Computed values

| crystal | space group | method | mean Bader basin volume (Co) [Å³] | mean Bader basin volume (Cr) [Å³] | mean Bader basin volume (Te) [Å³] |
|---|---|---|---|---|---|
| Cr₄CoTe₈ | P-3m1 | r2SCAN | 12.2 | 12.2 | 33.3 |